WSrO4 [No. 36] by r2SCAN shifted to the HSE06 gap → refractive index at long wavelengths 2.14, electronic permittivity 4.58, refractive index at 589 nm 2.21, birefringence at long wavelengths 0.036, birefringence at 589 nm 0.035, Abbe number 21 [observed: WSrO4 (scheelite, I41/a): refractive index = 1.8897 (single crystal, at 632.8 nm, in the basal plane, minimum deviation prism)]